Mg3O2Te (P-3m1) by SevenNet-0 (machine-learned potential) (remark: doubtful: it relaxed to a cell whose proportions differ from the given one's by over 8%) → shear modulus (Hill average) 22.49 GPa, Young's modulus (Hill average) 62.31 GPa, elastic constant C11 137.6 GPa, elastic constant C12 90.38 GPa, elastic constant C13 75.29 GPa, elastic constant C33 91.87 GPa
Ge3CO8 (Cmmm) by DFT (PBEsol) → volume 8.8 Å³ per atom
monoclinic Cr3Se4 (C2/m), +1% [010] uniaxial strain by DFT (PBE) → volume 20.1 Å³ per atom
VMnO3 (R-3) by DFT (PBEsol) (remark: doubtful) → density of states within about 0.2 eV of the Fermi level 0.399 states/eV per atom, spin polarisation near the Fermi level -89.46 %
PtNi3Al4 (R3), +0.5% uniaxial strain along [0001] by DFT (PBEsol) → mean transverse strain -0.162 %
AuInSn2 (P-3m1) by DFT-LDA → density of states within about 0.2 eV of the Fermi level 0.353 states/eV per atom, mean Fermi velocity 9.300 10⁵ m/s
CrScH2 (Pmmm) by MACE-MPA-0 (machine-learned potential) (remark: without LO-TO splitting) → highest zone-center phonon frequency 1356 cm⁻¹
AlWZrC (P-3m1), P3m1 atomic arrangement with 0% mixed pairs by rSCAN → density of states within about 0.4 eV of the Fermi level 0.351 states/eV per atom
V2Ti4ZrN7 (R3m), +2% biaxial (0001) strain at constant perpendicular cell length by DFT (PBE) (remark: doubtful) → energy relative to the unstrained cell 15.09 meV/atom
CaNaP (P-62m) by DFT (r2SCAN) → volume 22.6 Å³ per atom
Pb5STe4 (R3m) by MACE-MPA-0 (machine-learned potential) → volume 44.2 Å³ per atom
Nb4Ta3N7 (I4mm) by DFT (PBE) → density of states within about 0.4 eV of the Fermi level 0.459 states/eV per atom, energy relative to the I4/mmm order with 57% unlike pairs 4.602 meV/atom
Fe2Co3Ni (Cm), +1.5% biaxial strain in the (100) plane by EAM (force field) → volume 11.4 Å³ per atom
V4NbN5 (R-3m) by DFT (PBEsol) → density 6.859 g/cm³, mean distance to the nearest neighbour 2.057 Å, lattice constant a 2.920 Å, lattice constant c 36.06 Å, mean distance from the V site to its 6 nearest neighbours 2.046 Å
SrPbPI (Pmm2) by revTPSS (remark: doubtful: the gap is so narrow that the bands may be crossed or inverted) → calculated smallest direct gap 1.226 eV
Si-II, +2% equibiaxial strain in (001) by DFT (PBEsol) → lattice constant a 4.864 Å, lattice constant c 2.598 Å, density 3.035 g/cm³, mean distance to the nearest neighbour 2.517 Å, shortest distance from Si to its first shell of neighbours 2.517 Å, longest distance from Si to its first shell of neighbours 2.598 Å [observed: unstrained Si (Fd-3m): density 2.33 g/cm³ (bulk)]